Simulation summary

When near-interface oxygen vacancy in a-SiO2/a-InGaZnO4, structural model 2 (5.4 Å into the amorphous SiO2 from interface 1, total charge 0, reaction: Si-Si + a free H atom → Si• + H-Si, or a bridge of H) is calculated with HISS (remark: one path at one site in one model; the start was held apart, and is no minimum; not checked against measurements), the energy of the initial state relative to the neutral site alone and a free H atom is 0.18 eV.